First-principles data

With DFT-r2SCAN, we obtain for AgAlSiS4 (I-4) a shear modulus of 20 GPa and a Young's modulus of 51 GPa.
With DFT-r2SCAN, we obtain for ZnAlMoS4 (Imm2, orthorhombic) a shear modulus of 47 GPa and a Young's modulus of 120 GPa.